Calculated properties

DFT-HSE06 run on half-Heusler TaIrGe, fixed TaIrSi cell finished: calculated Eg (direct) = 2.503 eV